* the reaction acac* + CH3CH2OH* → Hacac* + CH3CH2O* on Ru(0001), Hacac: acetylacetone (enol), acac: acetylacetonate: rev-vdW-DF2 (remark: this method missed its lab check) reaction barrier referenced to the separately adsorbed reactants 0.08 eV
* reaction (CH3)3CN* + O* → CH3C(CH2)(CH3)N* + OH* on the Mo(110) surface: optB88-vdW//rev-vdW-DF2 (remark: the same calculation in rev-vdW-DF2 missed its lab check) reaction barrier referenced to the separately adsorbed reactants 1.66 eV